Calculated properties

tetragonal Ga2 Mg1 N4 Si1 (space group I-42m) by r2SCAN meta-GGA => formation energy -0.98 eV per atom
Ca2MgZn3 (space group R-3m) by HSE06 hybrid DFT => formation energy -0.19 eV per atom
monoclinic Au1 P1 S2 (space group Cm) by r²SCAN+D3(BJ) => formation energy -0.21 eV per atom
Cu2InGaS4 (space group I-42m) by r²SCAN+SOC => formation energy -0.69 eV per atom